Calculated properties

Task: estimate the PBEsol on HSE06 geometries result for the model's only Hf atom bonded to eight O in the amorphous HfO2 in a stack of HfO2/SiO2 dielectric stack on the (001) surface of Si0.75Ge0.25 constrained in plane to the Si lattice constant (remark: atoms' shifts narrowly missed their lab check; one small model of the interface; the alloy is an ordered stand-in; the frozen core made Hf's shifts 21% too large in test molecules).
Answer: Hf 4f binding energy shift in the initial-state approximation, relative to the average binding energy in the interior of the amorphous HfO2 0.33 eV